First-principles data

compound	symmetry	system	functional	remark	result
ordered In0.5Ga1.5O3	R3, No. 146	-2.25% [0001] uniaxial strain, lateral dimensions fixed	DFT-PBEsol	-	effective mass of electrons 0.21 m₀
NaLa2FeO6	R-3, No. 148	+1% isotropic strain within the (11-20) plane	SevenNet-0 (machine-learned potential)	-	strain-induced change in total energy -0.024 meV per atom; half-trace of the in-plane stress tensor (compression negative) 0.479 GPa
AlB5N6	Amm2, No. 38	-	PBE+D3(BJ)	-	volume 9.6 Å3/atom
orthorhombic perovskite SrSnO3	Pnma, No. 62	pressurized to 2.5 GPa	DFT-r2SCAN	-	enthalpy with the Pm-3m phase taken as zero -36.57 meV per atom
Hf2N2O	P-3m1	-	DFT (LDA)	doubtful: it includes the strain energy of another functional's geometry	E_f -2.41 eV atom⁻¹
In3NSb2	Immm	-	PBE+D3(BJ)	-	maximum first-shell In–neighbour separation r_max 2.694 Å
LiMo3Te6	P-3m1, No. 164	-	vdW-DF-C09	-	E_f -0.13 eV atom⁻¹
HfTi2C3	I4/mmm, No. 139	-	MACE-MPA-0 (machine-learned potential)	without LO-TO splitting	highest Γ-point phonon frequency 663 1/cm
delta-WN	P-6m2, No. 187	-	DFT (LDA)	-	average DOS within approximately ±0.2 eV of the Fermi level 0.481 states/eV per atom; mean magnitude of the group velocity on the Fermi surface 7.393 10⁵ m/s
ordered Hf0.25Ti0.75N	Cmmm, No. 65	-	DFT-PBEsol	-	volume 9.9 Å3/atom
BiSbTa2O4S4	-	sheet	DFT-HSE06	doubtful	ionization potential (IP) 6.80 eV
Zn4ZrP2Bi2	P4/mmm, No. 123	-	MACE-MPA-0 (machine-learned potential)	-	volume 23.3 Å3/atom
AlGaN2	P3m1	-	GW (G0W0 from PBE)	-	computed lowest direct band-gap energy E_dir 4.061 eV
BaAl2HfO6	Imm2, No. 44	in the SrAl2HfO6 lattice	DFT-PBE	-	computed Eg 3.93 eV
Ag2LiScCl6	Fm-3m	at 1.5 GPa	DFT-HSE06	-	computed Eg 3.09 eV
BaCaRu2O6	P4/mmm, No. 123	pressurized to 10 GPa	DFT (LDA)	doubtful: the run may have ended in a false, metastable or unconverged electronic or spin state	magnetization M 0.07 Bohr magnetons per atom